Computed values

Crystal & Space group & Method & Formation enthalpy [eV per atom] \\
\hline
monoclinic Pt$_{3}$Si$_{4}$ & C2/m, No. 12 & DFT (PBEsol) & -0.59 \\